Simulation summary

crystal & space group & method & remark & result & measured \\
\hline
orthorhombic CaLu$_{2}$O$_{4}$ & No. 62 & DFT-r2SCAN & - & elastic shear modulus 74.6 GPa; E-modulus 187 GPa; Poisson's coefficient ν 0.25; ρ 8.20 g/cm3; K 122 GPa; universal anisotropy 0.32 & density 8.09 g/cm³ (CaFe2O4 type, single crystal, X-ray diffraction) \\
tetragonal Ti$_{4}$CrGa$_{3}$ & No. 139 & DFT-r2SCAN & metallic, and in good metals electrons carry most of the heat & K/μ 3.28; compressional wave velocity 5.65 km/s; shear wave velocity 2.63 km/s; average elastic wave velocity v$_{m}$ 2.96 km/s; θ$_{D}$ 357 K; amorphous limit of the lattice thermal conductivity 1.0 W/m·K & - \\